Crystal & Symmetry & Case & Functional & Remark & Formation energy [eV] \\
\hline
ordered Ta₂.₅Nb₀.₅Rh & P4̄m2, #115 & Ta(Rh)⁰ defect, 32-atom cell, from the pure elements & r²SCAN+SOC & doubtful: it includes the strain energy of another functional's geometry & 1.37 \\
NbPd₆Zn & P4/mmm, #123 & Va(Nb)⁰ defect, 32-atom cell, from the pure elements & HSE06 hybrid DFT & doubtful: it includes the strain energy of another functional's geometry & 4.24 \\
HfZrAg & P4/nmm, #129 & Va(Hf)⁰ defect, 24-atom cell, from the pure elements & WC & doubtful: it includes the strain energy of another functional's geometry & 2.93 \\
CsAcSSe & R3m & neutral S-on-Se antisite, 28-atom cell, from the pure elements & r2SCAN meta-GGA & - & -0.16 \\
Ta₂Nb₃C₂N₃ & P3m1, #156 & Cᵢ⁰ defect, 40-atom cell, from the pure elements & DFT-LDA & doubtful: it includes the strain energy of another functional's geometry & 0.66 \\
Hf₂Ga₂Al & P4/mbm, #127 & Va(Ga)⁰ defect, 40-atom cell, from the pure elements & r2SCAN meta-GGA & - & 2.10 \\
MgY₂S₄ & Cmc2₁, #36 & Fᵢ⁰ defect, 42-atom cell, from the pure elements & PET-MAD-S 1.6 (machine-learned potential) & - & -2.76 \\
TaW₄ & I4/m, #87 & Va(Ta)⁰ defect, 25-atom cell, Ta-rich & HSE06 hybrid DFT & doubtful: it includes the strain energy of another functional's geometry & 5.59 \\
RuRhTe₄ & P2₁/c, #14 & Va(Te)⁰ defect (next to 2 Rh, 1 Ru and 1 Te), 24-atom cell, from the pure elements & HSE06 hybrid DFT & doubtful: it includes the strain energy of another functional's geometry & 2.04 \\
HfZr₂S₃Se₃ & - & Va(S)⁰ defect (next to 1 Hf and 2 Zr) in a sheet, 27-atom cell, from the pure elements & PET-OMat-S+D3(BJ) (machine-learned potential) & - & 3.46 \\
CaH2O2 & P-3m1 & neutral O interstitial, 45-atom cell, from the pure elements & rVV10 & - & 0.90 \\
Sr₂SnSb₂ & P4/mbm, #127 & Sb(Sn)⁰ defect, 30-atom cell, from the pure elements & r2SCAN meta-GGA & - & -0.07 \\
AgSn2TeSe3 & R-3m & neutral N interstitial, 28-atom cell, from the pure elements & DFT (PBEsol) & - & 1.45 \\
K3NaZn2Sn2 & Pm & neutral Zn-on-Na antisite, 32-atom cell, from the pure elements & HSE06 hybrid DFT & doubtful & 1.27 \\
LaNiGeN & P4/nmm, #129 & Ni(Ge)⁰ defect, 32-atom cell, from the pure elements & r2SCAN meta-GGA & - & 1.58 \\
SrCaNI & P6̄m2, #187 & Va(N)⁰ defect, 32-atom cell, from the pure elements & HSE06 hybrid DFT & doubtful: it includes the strain energy of another functional's geometry & 3.30 \\
Pd₃Cu₅ & Cmmm, #65 & Oᵢ⁰ defect, 32-atom cell, Pd-rich & r2SCAN meta-GGA & - & 0.08 \\
Ga2Al5P4As3 & R3m & neutral Al vacancy (site 1 of 5), 42-atom cell, from the pure elements & r²SCAN+rVV10 & - & 5.44 \\
TaOI₂ & - & Va(Ta)⁰ defect in a sheet, 32-atom cell, from the pure elements & r2SCAN meta-GGA & - & 6.03 \\
ZrIrPt2 & P4/mmm & neutral N interstitial, 32-atom cell, from the pure elements & r2SCAN meta-GGA & - & 2.03 \\
Ti₃CoPd₂ & P4/mmm, #123 & Ti(Pd)⁰ defect, 24-atom cell, from the pure elements & r2SCAN meta-GGA & doubtful: it relaxed to a cell whose proportions differ from the given one's by over 8% & 1.45 \\
MgLaPt & P31m, #157 & Nᵢ⁰ defect, 27-atom cell, from the pure elements & PET-OMAD-S (machine-learned potential) & - & -1.09 \\
Cr2WMoC4 & Pmm2 & neutral Cr vacancy (site 1 of 2), 32-atom cell, from the pure elements & SevenNet-0 (machine-learned potential) & - & 3.40 \\
Ba₈Sr₆Ir & R3̄, #148 & Cᵢ⁰ defect, 30-atom cell, from the pure elements & r²SCAN+SOC & doubtful: it includes the strain energy of another functional's geometry & 0.89 \\
Sc2Rh3Ga & P-3m1 & neutral Sc vacancy (site 1 of 3), 36-atom cell, from the pure elements & HSE06 hybrid DFT & doubtful: it includes the strain energy of another functional's geometry & 4.02 \\
ordered Mg₀.₅Zn₁.₅SnO₄ & C2/m, #12 & Va(Zn)⁰ defect (6-fold site), 28-atom cell, from the pure elements & HSE06 hybrid DFT & doubtful: it includes the strain energy of another functional's geometry & 7.29 \\
Hf2S3Te & - & neutral Hf vacancy (4-fold site) in a sheet, 36-atom cell, from the pure elements & r2SCAN meta-GGA & - & 6.42 \\
La₂Zn₅Sn & P2₁/m, #11 & Laᵢ⁰ defect, 32-atom cell, from the pure elements & DFT (PBEsol) & - & 0.59 \\
Nb₂CSSe & - & Va(S)⁰ defect in a sheet, 35-atom cell, from the pure elements & DFT (PBEsol) & - & 2.24 \\
Mg2YAg & Cmcm & neutral B interstitial, 32-atom cell, from the pure elements & OFR2 & doubtful: it includes the strain energy of another functional's geometry & 0.81 \\
Ca₃Pt₂Ga₉ & C2/m, #12 & Ca(Pt)⁰ defect, 28-atom cell, from the pure elements & r2SCAN meta-GGA & - & 1.96 \\
Sc3Au2CuZn3 & P31m & neutral H interstitial, 27-atom cell, from the pure elements & BLYP & doubtful: it includes the strain energy of another functional's geometry & 0.12 \\